Crystal & Symmetry & Theory & Wulff-averaged surface energy from slabs optimized by a machine learning interatomic potential without DFT relaxation [J/m²] & Relative area of the predominant {hkl} family on the equilibrium crystal shape (ECS), from MLIP-optimized slabs without DFT reoptimization [%] & Wulff shape flatness (MLIP-relaxed slabs, no DFT relaxation) & Elongation of the Wulff polyhedron based on surface slabs relaxed by a machine-learned force field instead of DFT & Sphericity Ψ of the Wulff construction from slabs optimized with a machine-learned interatomic potential and not with DFT \\
\hline
BaZrF6 & Cmme & a learned potential, on slabs that it relaxed and DFT didn't & 0.48 & 34 & 1.52 & 1.14 & 0.88 \\
tetragonal AsMo$_2$VW$_6$ & #129 & a learned potential, on slabs that it relaxed and DFT didn't & 1.12 & 78 & 6.61 & 1 & 0.54 \\